First-principles data

Calculations on the (001) Al1 Se8 W4 surface (F-43m, cubic) (film 5.1 angstroms in thickness) with PET-MAD-S 1.6 (machine-learned potential) yield a surface energy per unit area of 0.44 J/m2.
With WC, we obtain for the (110) Ag1 Au8 surface (I4/mmm, tetragonal) (film 12.2 angstroms in thickness) (remark: doubtful: it includes the strain energy of another functional's geometry) a surface energy per unit area of 1.17 J/m2.
Calculations on the (100) Hf3 Se1 surface (I-4, tetragonal) (film 10.8 angstroms in thickness) with AM05 (remark: doubtful: it includes the strain energy of another functional's geometry) yield a surface energy per unit area of 2.03 J/m2.
With DFT-PBEsol, we obtain for the (001) surface of PdAsS (P213) (11.8 Å film) a surface energy per unit area of 0.55 J/m2.
Calculations on the (110) Li1 O2 Rb1 Zn1 surface (C2/m, monoclinic) (film 12.7 angstroms in thickness) with PBEsol+U (remark: doubtful: it includes the strain energy of another functional's geometry) yield a surface energy per unit area of 0.87 J/m2.
With DFT (LDA), we obtain for the (001) Ni8 Sb1 Sn2 surface (Immm, orthorhombic) (film 5.5 angstroms in thickness) (remark: doubtful: it includes the strain energy of another functional's geometry) a surface energy per unit area of 2.21 J/m2.
Calculations on the (010) La1 O6 Sc2 Y1 surface (Pmn2_1, orthorhombic) (film 11.5 angstroms in thickness) with DFT-r2SCAN yield a surface energy per unit area of 1.29 J/m2.
Calculations on the (10-10) In1 Pd4 Sc2 Zn1 surface (R-3m, rhombohedral) (film 3.9 angstroms in thickness) with PET-OMAD-S (machine-learned potential) yield a surface energy per unit area of 1.46 J/m2.